| formula | symmetry | system | functional | result |
|---|---|---|---|---|
| SrIrZn2 | R3m, No. 160 | -4.5% biaxial strain parallel to (0001) | PBEsol | computed band-gap energy 0.00 eV |
| Ga2CS | I-42d, No. 122 | -3.6% biaxial strain parallel to (100) | PBEsol+D3(BJ) | average volume per atom 15.0 Å³/atom |
| MnRu2Al | R-3m, No. 166 | - | rev-vdW-DF2 | density of states within about 0.4 eV of the Fermi energy 0.455 states/eV per atom; highest spin magnetic moment among all atomic sites 2.390 μB |
| BaCaGa | P4/nmm, No. 129 | - | PET-OMAD-S (machine-learned potential) | G_VRH 14.17 GPa; Hill-averaged Young's modulus 34.61 GPa; C11 38.51 GPa; C12 17.57 GPa; C13 12.72 GPa; C33 27.30 GPa |